First-principles data

[r2SCAN meta-GGA] monoclinic MoPt₂W (Pm), uniaxially strained by +1.5% along [001]: density of states within about 0.2 eV of the Fermi level = 0.723 states/eV per atom, energy relative to the unstrained cell = 3.305 meV/atom, uniaxial stress, positive in tension = 4.483 GPa